{"formula": "monoclinic HfSSe", "sg": "C2/m", "case": "sheet, 3 monolayers", "xc": "PET-MAD-S 1.6+D3(BJ) (machine-learned potential)", "cleavage energy [J/m²]": 0.36}
{"formula": "Cd3ZnS3Se", "sg": "Cm", "xc": "DFT (PBEsol)", "formation energy [eV per atom]": -0.64}
{"formula": "Ca2Ag", "sg": "Pnma", "case": "(110) surface, 7.1 Å film", "xc": "r2SCAN+SOC", "density of states within about 0.2 eV of the Fermi level [states/eV per atom]": 0.816}
{"formula": "rhombohedral Ti3Nb3Ir2", "sg": "R32", "case": "neutral Nb monovacancy, relative to the pure elements, supercell of 32 atoms", "xc": "hybrid DFT (HSE06)", "remark": "doubtful: it includes the strain energy of another functional's geometry", "formation energy [eV]": 3.32}
{"formula": "cubic MgIrRhAl", "sg": "F-43m", "case": "neutral Al monovacancy, 32 atoms/cell", "xc": "r2SCAN+D3(BJ)", "density of states within about 0.4 eV of the Fermi level [states/eV per atom]": 0.413}
{"formula": "tetragonal Ga4PBiSb2", "sg": "P-42m", "xc": "DFT-LDA", "density of states within about 0.4 eV of the Fermi level [states/eV per atom]": 0.065, "energy of mixing from Ga4PBi3 and Ga4PSb3 in the P-43m structure [meV/atom]": 4.864}
{"formula": "monoclinic PdPt3Ni6", "sg": "Pm", "xc": "MS1", "net magnetic moment [μB per atom]": 0.68}
{"formula": "orthorhombic Mn6Co2Al7Ge", "sg": "Amm2", "case": "small pair separation", "xc": "PBEsol+DMFT", "largest lasting moment of a d shell in the paramagnet [μB]": 2.646, "largest instantaneous moment of a d shell [μB]": 3.030}
{"formula": "monoclinic In5GaP3As3", "sg": "Pm", "case": "neutral In monovacancy (site 2 of 5), relative to the pure elements, supercell of 24 atoms", "xc": "DFT (PBEsol)", "remark": "doubtful", "formation energy [eV]": 3.11}
{"formula": "SrPdAl3", "sg": "I4mm", "case": "(100) surface, 6.5 Å film", "xc": "DFT (PBEsol)", "remark": "doubtful", "density of states within about 0.2 eV of the Fermi level [states/eV per atom]": 0.502}
{"formula": "monoclinic V2IrCoSi2", "sg": "Pm", "case": "neutral vanadium monovacancy (site 4 of 8), relative to the pure elements, supercell of 48 atoms", "xc": "r2SCAN+rVV10", "formation energy [eV]": 3.12}
{"formula": "BaPd2Sn2", "sg": "P4/nmm", "case": "(100) surface, 4.7 Å film", "xc": "HISS+SOC", "calculated band gap [eV]": 0.00}
{"formula": "La4Ti3O12", "sg": "R-3", "case": "P substituting for O (4-fold site), 1 in 24", "xc": "DFT (r2SCAN)", "net spin moment of the cell [μB]": 1, "largest spin moment on one atom [μB]": 0.529}
{"formula": "trigonal TaWMo3N5", "sg": "P3m1", "case": "neutral N monovacancy (site 3 of 5), 40 atoms/cell", "xc": "optB86b-vdW", "density of states within about 0.4 eV of the Fermi level [states/eV per atom]": 0.484}
{"formula": "La2Cu3Al", "sg": "P63/mmc", "case": "(10-10) surface, 9.6 Å film", "xc": "vdW-DF2", "work function [eV]": 1.92}
{"formula": "(001) monoclinic CsAuTeSe2 surface", "sg": "C2/c", "case": "slab thickness = 14.5 Å", "xc": "DFT (PBEsol)", "surface energy [J/m²]": 0.12}
{"formula": "ZnMn2Te4", "sg": "I41/amd", "case": "Al substituting for Zn, 1 in 4", "xc": "PBEsol+DMFT", "largest lasting moment of a d shell in the paramagnet [μB]": 3.968, "largest instantaneous moment of a d shell [μB]": 4.067}
{"formula": "(100) tetragonal Fe8Pt surface", "sg": "I4/mmm", "case": "slab thickness = 4.3 Å", "xc": "hybrid DFT (HSE06)", "net magnetic moment [μB per atom]": 2.77}
{"formula": "SnPt3S8", "sg": "P2/m", "case": "sheet, 2 layers", "xc": "r2SCAN+D3(BJ)", "electron affinity [eV]": 4.87}
{"formula": "(010) monoclinic MgHg2Te3 surface", "sg": "Cc", "case": "slab thickness = 20.6 Å", "xc": "r2SCAN+D3(BJ)", "ionization potential [eV]": 5.29}
{"formula": "orthorhombic Ca5InGa2", "sg": "Fmmm", "case": "neutral native In interstitial, 32 atoms/cell", "xc": "DFT (r2SCAN)", "largest shift of a host atom [Å]": 0.508}
{"formula": "NaSr2LaS4", "sg": "P2/m", "case": "neutral Na-on-La antisite, 32-atom cell", "xc": "PBEsol+D3(BJ)", "remark": "doubtful: the moment doesn't fit the electron count, so bands are partly filled on this k-mesh", "net spin moment of the cell [μB]": 1.394, "largest spin moment on one atom [μB]": 0.156}
{"formula": "monoclinic Rb2ThSnS4", "sg": "P2/m", "case": "neutral S monovacancy (next to 2 Sn and 1 Th), 32 atoms/cell", "xc": "HISS", "calculated gap between filled and empty levels [eV]": 1.040}
{"formula": "ordered PtS0.75Se1.25", "case": "sheet", "xc": "HISS", "remark": "doubtful", "electron affinity [eV]": 4.18}
{"formula": "rhombohedral Ba4TaRu3O12", "sg": "R-3m", "case": "neutral Ba monovacancy (site 1 of 2), 40 atoms/cell", "xc": "hybrid DFT (HSE06)", "net spin moment of the cell [μB]": 8, "largest spin moment on one atom [μB]": 1.482}
{"formula": "rhombohedral Ag3Ga2Al6", "sg": "R-3m", "xc": "DFT (r2SCAN)", "lattice constant a [Å]": 2.924, "lattice constant c [Å]": 73.27}
{"formula": "(010) monoclinic Ba2SrReO6 surface", "sg": "C2/m", "case": "slab thickness = 6.0 Å", "xc": "DFT (PBEsol)", "surface energy [J/m²]": 0.78}
{"formula": "tetragonal BeAg2GeSe4", "sg": "I-4", "case": "Br-on-Se substitution, 1/16 substitution", "xc": "hybrid DFT (HSE06)", "calculated widest gap near the Fermi level [eV]": 0.780, "calculated gap between filled and empty levels [eV]": 0.780, "net spin moment of the cell [μB]": 1, "largest spin moment on one atom [μB]": 0.230}
{"formula": "orthorhombic Sn3CuO4", "sg": "Amm2", "case": "sheet, 2 monolayers", "xc": "hybrid DFT (HSE06)", "calculated band gap [eV]": 0.00}
{"formula": "CaPbSn2O6", "sg": "Amm2", "xc": "DFT (PBEsol)", "bulk modulus [GPa]": 84}
{"formula": "Zr5NbC5", "sg": "C2/m", "case": "Hf substituting for Zr (site 1 of 3), 1 in 15", "xc": "r2SCAN+D3(BJ)-ATM", "density of states within about 0.4 eV of the Fermi level [states/eV per atom]": 0.312}
{"formula": "Y6Co2Zn", "sg": "Immm", "case": "Hf substituting for Y (13-fold site), 1 in 24", "xc": "SG4", "remark": "doubtful: it includes the strain energy of another functional's geometry", "substitution energy [eV]": 0.25}